RPBE gives the O_S–P_S pair in molybdenite (MoS2) [P63/mmc, #194] (2H structure, cell fixed at measured values, net charge -1, local symmetry C_3v) a mean separation of the defect's oxygen atom from 3 neighbouring molybdenum atoms of 2.078 angstrom and a mean separation of the defect's phosphorus atom from 3 neighbouring molybdenum atoms of 2.450 angstrom.